Computed values

tetragonal hafnium silicon selenide (HfSiSe) (P4/nmm) | DFT (r2SCAN) | N(EF) including spin-orbit coupling 0.17 per eV per atom